Fe (110)–ZrO2 (001) (tetragonal zirconia type) interface by r²SCAN+rVV10 → interface distance d_int 1.51 Å
AgMg(110) on ZrO2(−111) (baddeleyite structure) by r²SCAN+rVV10 → interface distance d_int 1.78 Å
Au (111)–Y-ended aluminium diboride-type YB2 (0001) interface by r²SCAN+rVV10 → interface distance d_int 2.53 Å
Nb (110)–O-ended delafossite-type PtCoO2 (01−11) interface by r²SCAN+rVV10 → interface distance d_int 1.25 Å
Ir (001)–rock salt-type NaCl (110) interface by r²SCAN+rVV10 → interface distance d_int 2.57 Å
Re(0001) on CaF2(110) (fluorite structure) by r²SCAN+rVV10 → interface distance d_int 2.35 Å
W (110)–rhombohedral perovskite-type LaAlO3 (10−10) interface by r²SCAN+rVV10 → interface distance d_int 1.49 Å
TiN (001)–ilmenite-type ZnTiO3 (0001) interface by r²SCAN+rVV10 → interface distance d_int 2.08 Å
Pt3Sn (111)–rock salt-type SrO (110) interface by r²SCAN+rVV10 → interface distance d_int 2.52 Å
Al (001)–TaN (110) (rock salt type) interface by r²SCAN+rVV10 → interface distance d_int 2.09 Å
TiN(001) on ZnGa2O4(001) (spinel structure) by r²SCAN+rVV10 → interface distance d_int 1.98 Å
Cu3Au (111)–rock salt-type SrO (001) interface by r²SCAN+rVV10 → interface distance d_int 2.80 Å